When C replacing O, plus added H, near the interface of an amorphous SiO2 layer on amorphous InGaZnO4 (at a depth of 1.2 Å in amorphous SiO2 from interface 1) is calculated with HISS (remark: one site in one model; shallow levels aren't counted; the passivant doesn't stay bonded at the defect; includes a wider rearrangement of the stack), the equilibrium charge state for E_F = E_VBM of a-InGaZnO4 is 7 e and the q(E_F = E_CBM), a-InGaZnO4 is -1 e.